Calculated properties

Formula; Space group; Functional; Result
BaCrF7Mg; P2_1/c; HSE; theoretical Eg 5.88 eV
AsClO4Th; C2/m; r²SCAN; "thorium 6d occupation number per atom 1.4; centre of gravity of the occupied Th 6d states with respect to the top of the valence band -3.31 eV; thorium 5f occupation number per atom 0.6; centre of gravity of the occupied Th 5f states with respect to the top of the valence band -2.21 eV; arsenic 4s occupation number per atom 0.5; centre of gravity of the occupied As 4s states with respect to the top of the valence band -8.57 eV"
BaMgO6SrTe; F-43m; GW (G₀W₀@r2SCAN); "theoretical direct gap Eg^dir 5.09 eV; quasi-particle pole strength at the valence band top 0.78; QP renormalization factor Z_CBM 0.84; theoretical E_gap with SO coupling 5.09 eV; theoretical spin-orbit-corrected direct band-gap energy 5.09 eV"
LaRhSn; C2/m; r²SCAN; ρ × λ (worst axis) 41.6 ×10⁻¹⁶ Ω m²
K4U3PuS8; R-3m; r2SCAN+rVV10; "magnetic moment at the U site 2.48 μB; magnetic moment at the Pu site 4.91 μB"
TaMn3Ni12; P4/mmm; r²SCAN; bulk modulus 196 GPa
Al4CoLa; Cmcm; r²SCAN; "volume-normalised absorption cross-section of a small spherical particle in water over 400–700 nm 13 μm²/μm³; volume-normalised absorption cross-section of a small spherical particle in water over 700–1350 nm 5.1 μm²/μm³"
Ca4Mn3RuSi4; P-4m2; r²SCAN; electronic density of states at the Fermi level N(EF) 0.27 per eV per atom
B4LaRu; Pbam; r²SCAN; "average Bader charge of La 1.60 e; average Bader charge of Ru 0.10 e; average Bader charge of B -0.43 e"
Cu3La4O4S4; I-42m; r²SCAN; "shortest Cu–S bond length 2.34 Å; shortest La–O bond length 2.36 Å"
Ag4Cl12CsMn3; R32; r2SCAN+U+rVV10; "chlorine 3p occupation number per atom 5.6; mean energy of the filled chlorine 3p states measured from the Fermi level -2.70 eV"
IrO9Se3; Cc; r2SCAN+rVV10; "mean atoms-in-molecules (AIM) basin volume for Ir 11.0 Å³; mean atoms-in-molecules (AIM) basin volume for Se 14.4 Å³; mean atoms-in-molecules (AIM) basin volume for O 13.8 Å³"
Cl8KPb2Sc; P2/m; r2SCAN shifted to the HSE06 gap + spin-orbit coupling; "n(589 nm) at 35° from c 1.92; n(589 nm) at 36° from the a axis 1.97; refractive index along the b axis at 589 nm 1.97"
I2P4S3; P-1; r2SCAN+rVV10; "shortest P–S bond length 2.10 Å; shortest P–I bond length 2.49 Å"
BiCuO2; P6_3/mmc; r²SCAN; "me* (∥ ab) 0.42 mₑ; effective mass of electrons along the crystallographic c axis 0.46 mₑ"
Ba2Sn; Fm-3m; r2SCAN + spin-orbit coupling; "valence-band spin-splitting energy 0.00 meV; valence-band spin-splitting strength αv 0.00 eV Å; conduction-band spin splitting 0.00 meV; spin-splitting parameter α of the conduction band 0.00 eV Å"